Simulation summary

Calculations on neutral hydrogen in an interstitial position (H_{i}) in PbCdTe2 (R-3m) (calculated in a cell of 28 atoms) with PBEsol yield a density of electronic states g(E) within roughly 0.4 eV on either side of the Fermi level of 0.151 states/eV per atom.
Calculations on the (010) surface of GaAl3As3Sb (Cm) (10.2 Å film) with PBEsol (remark: doubtful: it includes the strain energy of another functional's geometry) yield a γ_surf of 0.71 J/m².